Simulation summary

crystal & symmetry & case & functional & remark & energy of substitution [eV] \\
\hline
B4 zinc monoxide & - & Zn-site Nb (Nb_Zn), 1 out of 18 & SevenNet-0 (machine-learned potential) & - & 1.07 \\
Pt4Cu2Al9 & P3m1 & In substituting for Al (site 6 of 9), 1 in 27 & r2SCAN+SOC & doubtful: it includes the strain energy of another functional's geometry & 0.80 \\
Sr2AuAg3Al4 & C222 & Sn substituting for Al (site 2 of 3), 1 in 12 & mBEEF & doubtful: it includes the strain energy of another functional's geometry & -0.33 \\
Ta2O5 & Cmmm & Au substituting for Ta, 1 in 8 & AM05 & doubtful: it includes the strain energy of another functional's geometry & 13.14 \\